Computed values

Compound; Case; Functional; Remark; Energy relative to the monoclinic film [meV per formula unit]
t-phase Hf0.5Zr0.5O2 (space group P42/nmc) with 6.25 cation% Si; polar-phase (111) in-plane lattice, ε∥ = +3%, this phase in its lowest-energy epitaxial orientation, single quasirandom Hf15Zr15Si2O64 supercell; r²SCAN; "the same calculation in r2SCAN+rVV10 missed its lab check; the tetragonal cell is distorted, and is tetragonal only on average"; -23.7
Al-doped antipolar orthorhombic Pbca ZrO2 with 6.25% Al on the cation sites and 1.56% charge-compensating O vacancies on the O sites; polar-phase (111) in-plane lattice, ε∥ = +3%, this phase in its lowest-energy epitaxial orientation, single quasirandom Zr30Al2O63 supercell; GGA-PBEsol; not checked against measurements; 68.4
polar orthorhombic (Pca21) Hf0.5Zr0.5O2 with Ge on 6.25% of the cation sites; clamped to the polar phase's (001) plane at +3% biaxial strain, in its own lowest orientation, one quasi-random Hf15Zr15Ge2O64 cell; DFT-LDA; "not checked against measurements; the best-oriented polar phase is strongly distorted"; 75.5
orthorhombic antipolar HfO2 (space group No. 61, Pbca) containing titanium on 6.25% of its cation sites; polar-phase (001) in-plane lattice, ε∥ = +3%, this phase in its lowest-energy epitaxial orientation, single quasirandom Hf30Ti2O64 supercell; HSE06 on r2SCAN+rVV10 geometries; not checked against measurements; 122.0
polar orthorhombic (Pca21) ZrO2 with Ge on 6.25% of the cation sites; polar-phase (001) in-plane lattice, ε∥ = +3%, this phase in its lowest-energy epitaxial orientation, single quasirandom Zr30Ge2O64 supercell; r2SCAN+rVV10; not checked against measurements; 56.4